First-principles data

Compound  Space group  Case  Method  Remark  Result
Al₅Ge₄Rh₂Y₆Zn  Amm2, No. 38  -  r²SCAN+D3(BJ)  -  average DOS within approximately ±0.4 eV of the Fermi level 0.261 states/eV per atom
Al₄Cu₃Ni  Cmmm, No. 65  -  MACE-MPA-0 (machine-learned potential)  doubtful: it relaxed to a cell whose proportions differ from the given one's by over 8%  V/N 13 Å³ per atom
O₈Sr₂Zr₃  C2/m, No. 12  at 8 GPa  r²SCAN  -  V/N 14 Å³ per atom
CdHg2Zn2S5  C2221  on the lattice of MgHg2Zn2S5  r²SCAN  -  effective mass of electrons 0.12 mₑ